First-principles data

r²SCAN predicts that Mo substituting for Al at the Σ5 (310)[001] symmetric tilt grain boundary in NiAl with the CsCl structure (one Al atom replaced by solute per 0.78 nm² of GB, 1.9 Å from the boundary plane) (remark: not checked against measurements) has a segregation energy from a substitutional site in bulk NiAl (negative if bound) of -0.44 eV.